According to r2SCAN+rVV10//rev-vdW-DF2, CH2CHCHCO* dissociation to CHCHCHCO* + H* at the (0001) surface of ruthenium (remark: not checked against measurements) has a reaction energy at infinite separation of the adsorbed species of -0.44 eV. At the optB88-vdW//rev-vdW-DF2 level, the reaction MoH2(cyclo[C(CH2CH2)CHCHCHCH])(EtCp)* → MoH2(EtCp)* + cyclo[C(CH2CH2)CHCHCHCH]* on Mo(110) (remark: this method puts whole depositions too far uphill) shows a reaction energy at infinite separation of the adsorbed species of -0.48 eV.